DFT results

crystal, symmetry, theory, remark, maximum zone-center phonon frequency (no LO-TO splitting) [cm^-1]
HfN, P63/mmc, PBEsol, without LO-TO splitting, 661